1. In3Al3P5Sb [Cm], neutral vacant phosphorus site (Va_P) (site 1 of 5), 36-atom supercell: HSE calculated occupied-unoccupied gap 0.000 eV
2. MgZn2Te3(010) surface [Cc], d_slab = 13.2 Å: optPBE-vdW ionization potential 5.49 eV
3. CaLa2In9 [P4/mmm], neutral vacant indium site (Va_In) (site 3 of 4), 24-atom supercell: HSE average DOS within approximately ±0.4 eV of the Fermi level 0.428 states/eV per atom
4. Sr5Sn2(001) surface [C2/c], d_slab = 8.4 Å: HSE (remark: doubtful: this k-mesh is coarse for a metal) ionization potential 2.95 eV
5. W7Ag(010) surface [Cmmm], d_slab = 11.1 Å: r²SCAN vacuum work function 4.77 eV
6. YZr3C2S2 [P3m1], N substituting for C (next to 6 Zr), 1 in 8: HSE substitution energy -1.21 eV
7. Y4TaN5 [I4]: GGA-PBEsol ΔHf -1.72 eV per atom
8. Sc2FeAg [P4/mmm], neutral silver interstitial (Ag_i), 32 atoms per supercell, pure elements as reference: OFR2 (remark: doubtful: it includes the strain energy of another functional's geometry) ΔEf 2.32 eV
9. CaIrCoSi2(100) surface [I-4m2], d_slab = 4.0 Å: optB88-vdW net magnetic moment μ 0.08 μB/atom
10. TaNb3Mo [P-1], Bi substituting for Ta, 1 in 6: GGA-PBEsol substitution energy 0.78 eV
11. TiAl (titanium aluminide) [I4_1/amd], (001) slab, d_slab = 13.1 Å: MS-B86bl average DOS within approximately ±0.2 eV of the Fermi level 0.710 states/eV per atom
12. ZrPdSi(10-10) surface [P-62m], d_slab = 22.8 Å: r²SCAN+SOC vacuum work function 3.21 eV